Simulation summary

amorphous indium gallium oxide with an atomic In:Ga ratio of 1:2, H atom (neighbours Ga at 1.80 Å (which has 4 O), In at 2.09 Å (5 O), In at 2.38 Å (5 O); nearest O at 2.51 and 2.54 Å) at interstitial H (charge -1; as H on metal; nearest metals Ga at 1.8 Å, In at 2.1 Å, In at 2.4 Å, In at 3.3 Å and Ga at 3.5 Å)
functional: HSE06 on r2SCAN geometries
remark: such values missed their lab check, which had only other elements; a learned potential made the glass; usually not the lowest form at this charge; includes a lasting rearrangement of the glass
²H quadrupole coupling constant C_Q: 0.045 MHz
electric field gradient asymmetry parameter: 0.35